Simulation summary

When Ag substituting for Ga in CuAu-I ordered InGaAs2 (P-4m2, tetragonal) (total magnetic moment 1 μB for q = -1 and 0 μB for q = -2) is calculated with r²SCAN (remark: one charge would lose its carrier to a band; such barriers missed their lab check, and real ones can be far lower), the Marcus capture barrier (electron capture at charge -1) is 0.10 eV and the Marcus capture barrier (hole capture at charge -2) is 0.36 eV.

When the etch step (*Ge)2(*GeH)Ge(OH) + HCl(g) → (*Ge)2(*GeH)GeCl + H2O(g) (HCl replacing OH) on Ge(100)-(2×1) surface with one OH and one H per dimer (all OH on the same side of the dimer row) (Ge site (starting bonds O 1.80, Ge 2.44, Ge 2.45, Ge 2.52 Å) whose 1.80 Å bond is broken, cell area 1.28 nm²) is calculated with rev-vdW-DF2//r2SCAN+rVV10 (remark: not checked against measurements; a proton is already shared or passed in the adsorbed state), the adsorption energy before reaction (negative if bound) is -0.82 eV.

We ran ωB97M-V//ωB97X-D3(BJ) on gaseous Cu(SiHCl2)(dmap) (dmap: 1-dimethylamino-2-propoxide) and found that its ground-state spin multiplicity is 2.

We ran ωB97M-V/SMD//B3LYP-D4 on the aqueous cleavage of the Ge-Ge bond of Ge(OGeH3)3-GeH3 (a cluster model of germanium under its native oxide) by HF2⁻ (associative pathway, 3 additional explicit waters, etchant concentration 1 mol/L) (remark: this method missed its lab check; rough, as its top isn't a saddle; ωB97M-V's barriers for Ge and SiGe are far above those from measured etch rates) and found that its Gibbs energy barrier at 25 °C (largest rise from the reactants or any minimum reached first) is 138.9 kJ/mol, its log10 of the Eyring rate per bond in s⁻¹ (25 °C, 1 mol/L of etchant) is -11.5 and its log10 of the second-order Eyring rate constant per bond in L mol⁻¹ s⁻¹ (25 °C, dilute limit) is -11.5.

When the surface reaction SiI4_ads → SiI3_ads + I_ads on CoSi2(110), Co/Si termination is calculated with optB88-vdW//rev-vdW-DF2 (remark: the same calculation in rev-vdW-DF2 missed its lab check), the activation barrier from the adsorbed reactant is 0.05 eV and the energy of the transition state relative to the gas-phase reactant is -1.26 eV.

We ran ωB97X-D3(BJ) on the reactant complex of the gas-phase protolysis NiH(tmeda)Cl + H2 → NiH2(tmeda) + HCl (triplet; tmeda: tetramethylethylenediamine) and found that its Ni-Cl distance (bond that the reaction breaks) is 2.24 Å, its Ni-Cl Mayer bond order (bond that the reaction breaks) is 0.74, its H-H distance (bond that the reaction breaks) is 0.76 Å, its H-H Mayer bond order (bond that the reaction breaks) is 0.97, its Ni-H distance (bond that the reaction forms) is 3.65 Å and its Ni-H Mayer bond order (bond that the reaction forms) is 0.00.

We ran r2SCAN on HSE06 geometries on a vacancy of Si in ZrSiO4 (I41/amd) (charge 0, spin 1, about C1 symmetry, nucleus: Zr with 8 O at 1.97 to 2.37 Å, 4.27 Å from the atom with the most spin) (remark: a lower, rearranged state exists; the state is in doubt; the isotropic part lacks core polarization; in a test radical the isotropic part was over 25% off the all-electron value) and found that its axial ⁹¹Zr hyperfine coupling b (A∥ = a + 2b) is -0.76 MHz.

We ran RPBE on Co at the coincidence boundary between Mo (110) and Ti (0001) (one solute per 1.05 nm² of interface, lattice-matched at 15:14 surface cells with a 0.4° twist, mismatch strain of 1.4% and -0.6% taken up by Ti) (remark: the same calculation in r2SCAN missed its lab check; an idealized interface, with no sites tried inside the Ti; the partner has distorted; the host has moments that may be an artifact) and found that its Rice-Wang change in the work of separation per solute atom (negative if embrittling) (solute on the Ti fracture surface) is 0.92 eV.

When an isolated In adatom on H-terminated 4H-SiC(0001) (one H per topmost Si) is calculated with r2SCAN+rVV10 (remark: this method missed its lab check on metal adatoms; may depend on the cell and k-mesh), the adsorption energy from the free atom (negative if bound) is -0.355 eV.

When the gas-phase abstraction Ga(CH3)3 + Br → Ga(CH2)(CH3)2 + HBr is calculated with ωB97M-V//ωB97X-D3(BJ) (remark: this method missed its lab check on activation energies; the saddle lies below the separated products), the activation enthalpy at 298 K (from separated reactants, doublet path) is 41.0 kJ/mol.

We ran r2SCAN+rVV10 on the reaction SiH2(NHtBu)2 → SiH2(NHtBu)* + NHtBu* (dissociative adsorption) on clean TiN(100) (1.16 nm² supercell) (remark: its electronic state is in doubt; the saddle may be that of another motion) and found that its Bader charge of the reacting Ti atom at the transition state is 1.91 e, its Bader charge of the reacting Si atom at the transition state is 2.97 e and its Bader charge of the reacting N atom at the transition state is -1.22 e.

We ran r²SCAN on a defect pair of a H interstitial and Sc substituting for Ga in α-GaN (charge -1, atom: N with 3 Ga at 1.90 to 1.95 Å and 1 Sc at 2.08 Å, 2.1 Å from the defect) and found that its Bader charge of N (ground state) is -1.67 e and its change in the Bader charge of N (from the perfect crystal) is -0.06 e.